Computed values

crystal & space group & system & method & electron effective mass m* [m₀] \\
\hline
Sr4Nb2O9 & P-3m1 & - & DFT (r2SCAN) & 0.83 \\
caesium peroxide (CsO) & #71 & +2% uniaxial strain parallel to [001] & DFT (PBE) & 0.60 \\